Computed values

[rev-vdW-DF2 on r2SCAN+rVV10 geometries] one Rh atom on defect-free freestanding single-layer 1T-PtSe2 (remark: not checked against measurements; may not be converged; a trap on the path costs more to leave): barrier to pass through the sheet from where it lands = 1.05 eV
[HSE06+rVV10 on r2SCAN+rVV10 geometries] one Sb atom on a free-standing 1H-MoS2 sheet with an isolated Mo vacancy (remark: not checked against measurements; a trap on the path costs more to leave; assumes that the spin changes freely; leaving the opening costs more): barrier to pass through the sheet from where it lands = 1.32 eV
[r2SCAN+rVV10] one sodium atom on an unsupported 1H-WS2 monolayer with two neighbouring columns of sulfur removed (remark: not checked against measurements): barrier to pass through the sheet from where it lands = 4.70 eV
[RPBE on r2SCAN+rVV10 geometries] single Al atom on unsupported pristine single-layer graphene at 4% equibiaxial tensile strain (remark: not checked against measurements): barrier to pass through the sheet from where it lands = 7.53 eV
[r2SCAN+rVV10] one Rh atom on free-standing monolayer 1H-MoS2 with O in place of one S of the upper face (remark: not checked against measurements): barrier to pass through the sheet from where it lands (from above) = 3.50 eV, barrier to pass through the sheet from where it lands (from below) = 3.81 eV
[HSE06+rVV10 on r2SCAN+rVV10 geometries] one Cr atom on free-standing graphene with a divacancy rebuilt as three pentagons and three heptagons (remark: not checked against measurements; assumes that the spin changes freely): barrier to pass through the sheet from where it lands = 4.04 eV
[r2SCAN+rVV10] one Ta atom on a free-standing trigonal-prismatic (1H) WS2 monolayer lacking one S atom in the upper face and the S atom directly beneath it (remark: not checked against measurements): barrier to pass through the sheet from where it lands = 4.15 eV
[RPBE on r2SCAN+rVV10 geometries] isolated Al atom on defective free-standing ML 1H-WSe2 (one V_Se, upper Se sublayer) (remark: not checked against measurements; assumes that the spin changes freely): barrier to pass through the sheet from where it lands (from above) = 3.24 eV, barrier to pass through the sheet from where it lands (from below) = 2.40 eV
[rev-vdW-DF2 on r2SCAN+rVV10 geometries] one Au atom on free-standing pristine graphene, at 6% biaxial tension (remark: not checked against measurements): barrier to pass through the sheet from where it lands = 7.92 eV
[HSE06+rVV10 on r2SCAN+rVV10 geometries] one chromium atom on free-standing monolayer 1H-MoTe2 with oxygen in place of one tellurium of the upper face (remark: not checked against measurements; a trap on the path costs more to leave; assumes that the spin changes freely): barrier to pass through the sheet from where it lands (from above) = 1.60 eV, barrier to pass through the sheet from where it lands (from below) = 1.07 eV
[RPBE on r2SCAN+rVV10 geometries] single Li atom on suspended monolayer h-BN with a B monovacancy, 6% biaxial tension applied (remark: not checked against measurements; leaving the opening costs more): barrier to pass through the sheet from where it lands = 0.66 eV
[HSE06+rVV10 on r2SCAN+rVV10 geometries] 1T-PtSe2 monolayer, free-standing, with one top-side Se point vacancy and one K atom (remark: not checked against measurements; may not be converged): barrier to pass through the sheet from where it lands (from above) = 4.52 eV, barrier to pass through the sheet from where it lands (from below) = 4.22 eV
[r2SCAN+rVV10 on rev-vdW-DF2 geometries] single Ru atom on freestanding pristine monolayer TaS2 in the 1H phase (remark: not checked against measurements; a trap on the path costs more to leave; noisy, as this method makes the sheet falsely magnetic): barrier to pass through the sheet from where it lands = 2.41 eV
[r2SCAN+rVV10] Hf single atom on freestanding 1H-MoS2 (monolayer) with a 21.8° tilt grain boundary of 5-7 dislocation cores and S-S bonds (remark: not checked against measurements; the atom falls into the opening, which then holds it; a hop in from further out wasn't calculated; leaving the opening costs more): barrier to pass through the sheet from where it lands = 0.00 eV
[r2SCAN+rVV10 on rev-vdW-DF2 geometries] one Zn atom on a free-standing trigonal-prismatic (1H) NbS2 monolayer lacking one S atom in the upper face and the S atom directly beneath it (remark: not checked against measurements; noisy, as this method makes the sheet falsely magnetic): barrier to pass through the sheet from where it lands = 1.77 eV
[HSE06+rVV10 on r2SCAN+rVV10 geometries] Mo single atom on defective free-standing 1H-WS2 monolayer with a seven-atom vacancy (1 W + its 6 S neighbours) (remark: not checked against measurements; the empty opening is metastable; assumes that the spin changes freely; leaving the opening costs more): barrier to pass through the sheet from where it lands = 0.28 eV